r2SCAN on HSE06 geometries gives a Ti–vacancy defect pair (Ti_{Si}–Va_{C}) in 4H-silicon carbide (4H polytype, charge -1, spin 1/2, on the hexagonal site of C and the quasi-cubic site of Si, about Cs symmetry, nucleus: C with 4 Si at 1.88 to 1.93 Å, 3.42 Å from the atom with the most spin, mean of 2 alike) (remark: in a test radical the isotropic part was over 25% off the all-electron value) a ¹³C isotropic hyperfine parameter a_iso of 53.1 MHz and a dipolar ¹³C hyperfine coupling constant T (A∥ = a_iso + 2T) of 5.98 MHz.